[r2SCAN meta-GGA] BaRhIrSi2 (I-4m2): calculated band gap with spin-orbit coupling = 0.00 eV
[HSE06 hybrid DFT] ScTeSe (Cmcm): calculated band gap with spin-orbit coupling = 0.00 eV
[r2SCAN+U] LaMn4Am3O12 (Pm): calculated band gap with spin-orbit coupling = 0.00 eV
[r2SCAN+rVV10] ordered La3SbTe0.5S1.5 (C2/m): calculated band gap with spin-orbit coupling = 0.00 eV